## amorphous Si2N2O with 1.7 NH2, 3.4 OH and 3.4 NH per nm², C atom (bonded to 3 H and O; one of 4 alike) of intact adsorbed Hf(OMe)4, coverage 0.85 per nm²
r²SCAN ΔSCF on r²SCAN+rVV10 geometries results
remark: its lab check passed, but had no case like this; one small patch, and a learned potential made the glass; the surface is metastable, as it has a lower form
C 1s binding energy (referenced to the vacuum level of the adsorbate-free surface, calibrated to one measured line): 291.20 eV

## CH3N(CH)CH2 on Pt(111)
rev-vdW-DF2 results
remark: this method missed its lab check
formation energy taking CH4(g), NH3(g) and H2(g) as reference states: 2.21 eV

## 4H-SiC (space group P63mc), Sc on Si's site next to vanadium (V, which isn't a vacancy) on Si's site, 4H polytype, charge -1, spin 1/2, on the quasi-cubic site of Si and the quasi-cubic site of Si, about C1 symmetry, nucleus: Sc with 4 C at 2.10 to 2.14 Å, part of the defect, 3.09 Å from the atom with the most spin
r²SCAN on HSE06 geometries results
remark: not checked against measurements
⁴⁵Sc quadrupolar coupling constant CQ: -7.21 MHz

## Co (space group Fm-3m), Ar migration by the interstitial mechanism, ferromagnetic, under 1 bar of Ar, as if the solution stayed dilute and no compound formed
RPBE + harmonic transition-state theory results
remark: not checked against measurements; the small cell strains the interstitial, raising its energy; the small cell strains the saddle, raising its energy
log₁₀ of the permeability Φ (atoms m⁻¹ s⁻¹) at 100 °C: -135.0
log₁₀ of the permeability Φ (atoms m⁻¹ s⁻¹) at 400 °C: -67.8
log₁₀ of the permeability Φ (atoms m⁻¹ s⁻¹) at 800 °C: -36.6